Computed values

4H-Ge in P63/mmc, started as P63/mmc; DFT-LDA; energy relative to the diamond cubic phase 11.80 meV per atom